In experiments on TiNiSn (F-43m), the shear modulus is 67.5 GPa (half-Heusler, isotropic polycrystal, printed as c44, RUS), the Young's modulus is 171.6 GPa (half-Heusler, polycrystal, hot-pressed, RUS) and the Poisson's ratio is 0.271 (half-Heusler, polycrystal, RUS). With optB88-vdW, we obtain for half-Heusler TiNiSn [F-43m] an isotropic shear modulus of 67.1 GPa, an isotropic Young's modulus of 171 GPa, an isotropic Poisson's ratio of 0.274, an elastic constant C11 of 220 GPa, an elastic constant C12 of 79.2 GPa and an elastic constant C13 of 79.2 GPa.